First-principles data

compound; case; functional; remark; result
OH-terminated amorphous SiO2 (4.1 OH nm⁻²); "reaction O-[C5H13O2Si]* + MoF6 → O-MoF5* + [C5H13O2Si]F at a full inhibitor layer of trimethoxy(propyl)silane (bound by Si(nPr)(OMe)3 + H* → SiC5H13O2* + CH4O; 2.8 per nm²), 1.45 nm² cell, gas at 10 Pa"; transition-state theory on r2SCAN+rVV10; "not checked against measurements; an unconfirmed saddle; one patch of a glass that a learned potential made; the slab has a lower form; with estimated vibrations"; "Arrhenius activation energy of the surface reaction starting from the adsorbed state at 400 °C 1.33 eV; log₁₀ of the Arrhenius prefactor for the surface reaction starting from the adsorbed state, in s⁻¹, at 400 °C 12.4; log10(k/s⁻¹) from the adsorbed state at 400 °C 2.4; lg(k_rev/s⁻¹), T = 400 °C 4.9; log10 of the reaction probability per surface collision at 400 °C -11.6"
amorphous WO3 with 4.1 OH per nm² (a model of tungsten's native oxide); reaction O-H* + MoF6 → O-MoF5* + HF, 1.46 nm² cell, gas at 10 Pa; transition-state theory on r2SCAN+rVV10; "this method missed its lab check on sticking probabilities; an upper limit; one patch of a glass that a learned potential made; with estimated vibrations"; "Arrhenius activation energy of the surface reaction starting from the adsorbed state at 250 °C 0.77 eV; log₁₀ of the Arrhenius prefactor for the surface reaction starting from the adsorbed state, in s⁻¹, at 250 °C 10.8; log10(k/s⁻¹) from the adsorbed state at 250 °C 3.4; log10 of the reaction probability per surface collision at 250 °C -7.9"
amorphous Si3N4 surface with 4.3 NH2 nm⁻² and 4.3 NH nm⁻²; "reaction N-H* + HfCl4 → N-HfCl3* + HCl at a full inhibitor layer of HCOOH (bound by HCOOH + NH2* → CHO2* + NH3; 4.3 per nm²), 1.16 nm² cell, gas at 10 Pa"; transition-state theory on ωB97M-V//r2SCAN+rVV10; "not checked against measurements; its edge-sharing tetrahedra may be unusually reactive; one patch of a glass that a learned potential made; the slab has a lower form; with estimated vibrations"; "Arrhenius activation energy of the surface reaction starting from the adsorbed state at 250 °C 2.00 eV; log10(k/s⁻¹) from the adsorbed state at 250 °C -6.1; log10 of the reaction probability per surface collision at 250 °C -6.1"
clean Cu(111); "reaction [C5H7O2]* + HfCp(NMe2)3 → NMe2* + [C5H7O2]Hf(C5H5)(NMe2)2* (HfCp(NMe2)3 = (cyclopentadienyl)tris(dimethylamido)hafnium) at a full inhibitor layer of acetylacetone (enol) (bound by Hacac → C5H7O2* + ½ H2; 2.7 per nm²), less one molecule per cell,, 1.48 nm² cell, gas at 10 Pa"; transition-state theory on rev-vdW-DF2//r2SCAN+rVV10; "not checked against measurements; an unconfirmed saddle; with estimated vibrations"; "Arrhenius activation energy of the surface reaction starting from the adsorbed state at 250 °C 0.86 eV; log10(k/s⁻¹) from the adsorbed state at 250 °C 1.5; log10 of the site-normalized forward reaction rate in s⁻¹ at 250 °C, treating the reaction as irreversible -5.7"